Calculated properties

| formula | symmetry | method | result |
|---|---|---|---|
| Zn₃PbTeSe₃ | Pm | HSE | mean distance from Se to its 3 nearest neighbours 2.540 Å |
| W4Te5Se3 | Cm | r2SCAN+rVV10 | mean distance from Se to its 3 nearest neighbours 2.542 Å; mean distance from Te to its 3 nearest neighbours 2.718 Å |